At the r2SCAN+rVV10 level, KCuRh2Se4 (R3m) shows a calculated smallest direct gap of 0.63 eV.